Calculations on CaGeS2 (P21/m) with r2SCAN+rVV10 yield a mean Bader charge (Ca) of 1.50 e, a mean Bader charge (Ge) of 0.88 e and a mean Bader charge (S) of -1.19 e.
Calculations on triclinic Hf2Na6O7 (No. 2) with r2SCAN yield a mean Bader charge (Na) of 0.85 e, a mean Bader charge (Hf) of 2.63 e and a mean Bader charge (O) of -1.48 e.
Calculations on Au5Bi4 (I4/mmm) with r2SCAN yield a mean Bader charge (Au) of -0.39 e and a mean Bader charge (Bi) of 0.49 e.
Calculations on SrCu3Si2 (C2/m) with r2SCAN yield a mean Bader charge (Sr) of 1.34 e, a mean Bader charge (Cu) of -0.19 e and a mean Bader charge (Si) of -0.38 e.
Calculations on SrY3V4O16 (P-4m2) with r2SCAN yield a mean Bader charge (Sr) of 1.65 e, a mean Bader charge (Y) of 2.32 e, a mean Bader charge (V) of 2.26 e and a mean Bader charge (O) of -1.10 e.
Calculations on monoclinic AlLi5O8Si2 (No. 5) with r2SCAN yield a mean Bader charge (Li) of 0.90 e, a mean Bader charge (Al) of 2.57 e, a mean Bader charge (Si) of 3.31 e and a mean Bader charge (O) of -1.71 e.
With r2SCAN+rVV10, we obtain for Sr2Pd4InBi3 (P-4m2) a mean Bader charge (Sr) of 1.42 e, a mean Bader charge (Pd) of -0.72 e, a mean Bader charge (In) of 0.28 e and a mean Bader charge (Bi) of -0.08 e.
Calculations on TlHg6Se4Br5 (I4/m) with r2SCAN+rVV10 yield a mean Bader charge (Tl) of 0.72 e, a mean Bader charge (Hg) of 0.52 e, a mean Bader charge (Se) of -0.21 e and a mean Bader charge (Br) of -0.60 e.
Calculations on monoclinic CeCuSe4Sr (No. 11) with r2SCAN+rVV10 yield a mean Bader charge (Sr) of 1.52 e, a mean Bader charge (Ce) of 1.82 e, a mean Bader charge (Cu) of 0.35 e and a mean Bader charge (Se) of -0.92 e.
With r2SCAN+rVV10, we obtain for tetragonal Al2MgTe4 (No. 111) a mean Bader charge (Mg) of 1.59 e, a mean Bader charge (Al) of 1.98 e and a mean Bader charge (Te) of -1.39 e.
With r2SCAN, we obtain for MnRhSi (Pnma) a mean Bader charge (Mn) of 0.85 e, a mean Bader charge (Rh) of -1.27 e and a mean Bader charge (Si) of 0.41 e.
Calculations on monoclinic B2Eu2MnO6 (No. 12) with r2SCAN+U yield a mean Bader charge (Eu) of 1.62 e, a mean Bader charge (Mn) of 1.55 e, a mean Bader charge (B) of 2.39 e and a mean Bader charge (O) of -1.59 e.
Calculations on tetragonal AgGaGeO4 (No. 82) with r2SCAN yield a mean Bader charge (Ag) of 0.68 e, a mean Bader charge (Ga) of 1.99 e, a mean Bader charge (Ge) of 2.47 e and a mean Bader charge (O) of -1.28 e.
With r2SCAN+rVV10, we obtain for La6Si2SbTe3 (C2/m) a mean Bader charge (La) of 1.57 e, a mean Bader charge (Si) of -1.91 e, a mean Bader charge (Sb) of -1.63 e and a mean Bader charge (Te) of -1.32 e.
Calculations on YSc2Al3 (P4/mmm) with r2SCAN yield a mean Bader charge (Y) of 1.30 e, a mean Bader charge (Sc) of 1.29 e and a mean Bader charge (Al) of -1.29 e.
With r2SCAN, we obtain for orthorhombic AgSr2 (No. 62) a mean Bader charge (Sr) of 1.06 e and a mean Bader charge (Ag) of -2.13 e.